Computed values

At the VASP (PBE, half hole) level, the H2N–Si–Si–CH3 surface dimer under +0.5% strain shows a N 1s BE shift of 0.04 eV, a Si(2p) core-electron binding energy shift at the left atom of 0.68 eV and a shift in 2p binding energy of the Si atom on the right of 0.34 eV.
According to VASP (PBE, initial state), H2N–Si–NH–Si–OCH3 dimers at +1.5% strain has a N 1s BE shift of -0.53 eV and a shift in 2p binding energy of the Si atom on the right of 0.76 eV.
At the VASP (PBE, initial state) level, the NC-Si(NH)-O-Si-H dimer configuration at ε = +0.5% shows a N 1s BE shift of -0.40 eV and a Si(2p) core-electron binding energy shift at the left atom of 0.69 eV.
According to Quantum ESPRESSO (PBE, equivalent core), HO–Si(NH)(O)–O–Si–Br dimers at +2% strain has a N 1s BE shift of -0.25 eV and a shift in 2p binding energy of the Si atom on the right of 1.56 eV.
According to VASP (PBE, initial state), the H–Si(NH)–O–Si(O)(O)–OCH3 dimer under +2% strain has a N 1s BE shift of -0.44 eV and a shift in 2p binding energy of the Si atom on the right of 1.55 eV.
At the VASP (PBE, initial state) level, F–Si(NH)–NH–Si(O)–CN dimers shows a N 1s BE shift of -0.39 eV and a shift in 2p binding energy of the Si atom on the right of 0.82 eV.
At the VASP (PBE, half hole) level, the HCC–Si(NH)–O–Si–CH3 dimer on a surface strained by −1% shows a N 1s BE shift of -1.21 eV, a Si(2p) core-electron binding energy shift at the left atom of 1.61 eV and a shift in 2p binding energy of the Si atom on the right of 1.19 eV.
According to VASP (PBE, initial state), the CH2-bridged silicon dimer terminated by NC (left) and F (right) has a N 1s BE shift of -0.93 eV and a shift in 2p binding energy of the Si atom on the right of 0.43 eV.
At the Quantum ESPRESSO (PBE, equivalent core) level, the H2N–Si(CH2)–Si–H surface dimer at +1.5% strain shows a N 1s BE shift of -0.06 eV, a Si(2p) core-electron binding energy shift at the left atom of 0.57 eV and a shift in 2p binding energy of the Si atom on the right of 0.17 eV.
At the Quantum ESPRESSO (PBE, equivalent core) level, H2N–Si–Si–Cl dimers shows a N 1s BE shift of -0.13 eV and a Si(2p) core-electron binding energy shift at the left atom of 0.61 eV.
According to VASP (PBE, half hole), the F–Si–(μ-O)–Si(NH)–F dimer configuration with −1% applied strain has a N 1s BE shift of -1.26 eV and a Si(2p) core-electron binding energy shift at the left atom of 1.99 eV.
According to Quantum ESPRESSO (PBE, equivalent core), the NC–Si–NH–Si(O)–F surface dimer under +1% strain has a N 1s BE shift of -1.39 eV and a Si(2p) core-electron binding energy shift at the left atom of 1.32 eV.